Calculated properties

Li2Mg (No. 139) by DFT (LDA) (remark: doubtful: the cell and its end members may not have kept one structure) => enthalpy of mixing ΔH_mix with respect to pure P63/mmc magnesium and P63/mmc lithium -51.02 meV per atom